DFT results

At the r2SCAN, for the best-conducting or the mean polarisation level, hexagonal ZrNiGa (space group P-62m) (remark: above a zero of ε1 at 0.77 eV that is too damped to count) shows an energy of the lowest-lying plasmon mode for the most conducting or the mean polarization of 16.35 eV.
According to r²SCAN, monoclinic MnZnSb (space group P21/m) has a net spin moment of 0.00 Bohr magnetons per atom.
At the perturbation theory (r2SCAN) level, half-Heusler YNiSb shows an ion-clamped dielectric constant passed to AMSET of 16.6.
At the r²SCAN level, rhombohedral MgZr4C3 (space group R-3m) shows a G of 83 GPa and a modulus of elasticity in tension of 203 GPa.
At the isotropic Eliashberg theory in PBEsol level, hexagonal ScHfSn (space group P63/mmc) shows a Tc (isotropic Migdal–Eliashberg) of 3.2 K.
According to r2SCAN+rVV10, the (221) surface of Ti3Sn (space group Pm-3m) has a surface formation energy of 1.87 J/m^2.
According to r2SCAN, for the best-conducting or the mean polarisation, tetragonal Sc4CoNi2 (space group I4/mmm) (remark: above a zero of ε1 at 1.82 eV that is too damped to count) has an energy of the lowest-lying plasmon mode for the most conducting or the mean polarization of 13.30 eV.
At the strained cells' levels (r2SCAN, without spin-orbit coupling) level, rhombohedral ZrSnO3 (space group R3m) (temperature: 900, bands: hse06, carriers: holes, doping: 19) shows a valence-band deformation potential of 0.8 eV.
According to r²SCAN, V4Ga3 (space group I4/mmm) has a ρ of 6.77 g cm⁻³, an energy above the convex hull of competing phases of 75 meV per atom, a cohesion energy of 4.11 eV/atom and a DOS at the Fermi level of 0.76 per eV per atom.
At the r2SCAN+DMFT at 600 K with a fixed double counting, paramagnetic, with an assumed rate for phonons level, Mn3Fe13 (space group Amm2) shows a DMFT-calculated specific electrical resistance at 600 K of 74 μΩ·cm and a DMFT Seebeck coefficient at 600 K of -1.1 uV/K.
At the r²SCAN level, half-Heusler LiAlSi shows an E_form of -0.10 eV/atom.
At the Boltzmann equation in PET-MAD, on a structure that the potential relaxed and DFT didn't level, hexagonal In2Se2S (space group P61) (temperature: 300) shows a fractional contribution of the wave-like channel to κph at T = 300 K from the BTE using a machine-learning potential (MLP) of 9.83 %, a 4ph share of the total scattering rate of heat-carrying phonons at 300 K (phonon BTE with an ML potential) of 11.6 %, a mean free path above which phonons carry half of the heat at 300 K (Boltzmann transport, machine-learned potential) of 54.6 nm, a lattice thermal conductivity κa at 300 K (Boltzmann transport, ML potential) of 1.34 W/m-K, a phononic thermal conductivity κph parallel to the crystallographic b axis at 300 K from the BTE with a machine learning potential (MLP) of 1.34 W/m-K and a c-axis κ_lat at 300 K from Boltzmann transport with a machine-learned force field of 1.53 W/m-K.